| Crystal | System | Theory | ⟨Os–C⟩ [Å] | Mean Os-Os bond length [Å] | Average Os-Os separation across bridges [Å] | Shortest O···C contact between neighbouring molecules [Å] | Nearest O–O distance between neighbouring molecules [Å] | Shortest O···H contact between neighbouring molecules [Å] |
|---|---|---|---|---|---|---|---|---|
| solid Os3(CO)10H2 | molecular crystal, space group P-1, 2 formula units per primitive cell | rev-vdW-DF2 | 1.922 | 2.853 | 2.703 | 3.03 | 2.97 | 2.68 |